First-principles data

Calculations on MgZnGa3AlO8 (R3m, rhombohedral) with PBEsol yield a ΔHf of -2.28 eV per atom.

With PBEsol, we obtain for Zn substituting for In (site 1 of 2) in InSc2N3 (Amm2) (1 in 4) an a of 4.516 Å, a lattice parameter b of 3.707 Å, a lattice parameter c of 19.23 Å, a ⟨dNN⟩ (dopant site, 5-fold coordination) of 2.153 Å and a relative change in volume per atom of -1.912 %.